Calculated properties

| formula | symmetry | system | method | remark | result | experimental value |
|---|---|---|---|---|---|---|
| ScAgGa | P63/mmc | (11-20) surface, 8.9 Å film | DFT-PBEsol | - | DOS near EF (about ±0.2 eV) 0.760 states/eV per atom | - |
| MgLaCu2 | - | (10-10) slab, roughly 8 Å in thickness, outermost Cu sites occupied by Ag | DFT-PBEsol | - | DOS near EF (about ±0.2 eV) 0.730 states/eV per atom | - |
| (100) MoCr4 surface | I4/m, No. 87 | 12.9 Å thick | DFT-PBEsol | - | DOS near EF (about ±0.2 eV) 0.895 states/eV per atom | - |
| WIr5Al4 | P4/mmm | (110) surface, 8.2 Å film | rev-vdW-DF2 | doubtful | DOS near EF (about ±0.2 eV) 0.567 states/eV per atom | - |
| (110) Y5ScAl4 surface | P4/mmm, No. 123 | 7.5 Å thick | DFT-PBEsol | - | DOS near EF (about ±0.2 eV) 1.268 states/eV per atom | - |
| CrN | P63/mmc | (11-20) surface, 5.3 Å film | DFT-PBEsol | - | DOS near EF (about ±0.2 eV) 0.651 states/eV per atom; spin polarisation in the vicinity of the Fermi level 7.44 %; maximum site-projected spin moment 1.038 μB | - |
| (100) Y2Pt2In surface | P4/mbm, No. 127 | 15.4 Å thick | WC | doubtful | DOS near EF (about ±0.2 eV) 0.609 states/eV per atom | - |
| Mg2Sc3Pd4 | P-3m1 | (10-10) surface, 7.9 Å film | BEEF-vdW | - | DOS near EF (about ±0.2 eV) 0.855 states/eV per atom | - |
| (11-20) Ti4SnBiN2 surface | P-6m2, No. 187 | 6.4 Å thick | hybrid DFT (HSE06) | - | DOS near EF (about ±0.2 eV) 0.441 states/eV per atom | - |
| (110) B2 GdAl surface | Pm-3m, No. 221 | 7.6 Å thick | DFT-PBEsol | - | DOS near EF (about ±0.2 eV) 1.139 states/eV per atom; spin polarisation in the vicinity of the Fermi level -8.97 %; maximum site-projected spin moment 6.917 μB | - |
| ScZrZn2 | P4/mmm | - | rev-vdW-DF2 | - | DOS near EF (about ±0.2 eV) 0.936 states/eV per atom; mean Fermi speed 2.099 10⁵ m/s | - |
| TaW2S3Se3 | Cm | sheet, 3 layers | HSEsol | - | DOS near EF (about ±0.2 eV) 0.241 states/eV per atom | - |
| WSb2S | C2/m | (110) surface, 9.4 Å film | DFT-PBEsol | - | DOS near EF (about ±0.2 eV) 0.470 states/eV per atom | - |
| In6GaBi2 | - | (001) slab, around 8 Å in thickness, indices relative to the ordered structure's axes, outermost In exchanged for Sn | DFT-PBEsol | doubtful | DOS near EF (about ±0.2 eV) 0.588 states/eV per atom | - |
| ErOs2Si2 | I4/mmm | - | hybrid DFT (HSE06) | - | DOS near EF (about ±0.2 eV) 0.475 states/eV per atom; spin polarisation in the vicinity of the Fermi level -7.27 %; maximum site-projected spin moment 3.040 μB | ordered moment = 8.24 μB (for Er) |
| Hf2NbVN4 | Cm | (010) surface, 6.2 Å film | r²SCAN+D3(BJ) | - | DOS near EF (about ±0.2 eV) 0.379 states/eV per atom | - |
| HfVGa | P4/nmm | (100) surface, 5.5 Å film | hybrid DFT (HSE06) | - | DOS near EF (about ±0.2 eV) 0.692 states/eV per atom | - |
| CuAuSn | F-43m | (110) surface, 4.3 Å film | DFT (r2SCAN) | doubtful | DOS near EF (about ±0.2 eV) 0.697 states/eV per atom | - |
| Ti2AgCu3 | P3m1 | (11-20) surface, 6.7 Å film | vdW-DF2 | - | DOS near EF (about ±0.2 eV) 0.920 states/eV per atom | - |
| (100) SrMgPt2Zn surface | I-4m2, No. 119 | 8.3 Å thick | hybrid DFT (HSE06) | - | DOS near EF (about ±0.2 eV) 0.443 states/eV per atom | - |
| (10-10) Pd6Cu2Ge surface | P-62m, No. 189 | 6.3 Å thick | WC | - | DOS near EF (about ±0.2 eV) 0.532 states/eV per atom | - |
| LaFeSi3 | I4mm, No. 107 | - | PBEsol+SOC | - | DOS near EF (about ±0.2 eV) 0.457 states/eV per atom | - |
| Co3AgCu2 | P3m1, No. 156 | - | DFT (r2SCAN) | - | DOS near EF (about ±0.2 eV) 0.539 states/eV per atom; spin polarisation in the vicinity of the Fermi level -50.30 %; maximum site-projected spin moment 2.006 μB | - |
| NbGa | I41/amd | (001) surface, 9.8 Å film | TM | - | DOS near EF (about ±0.2 eV) 0.407 states/eV per atom | - |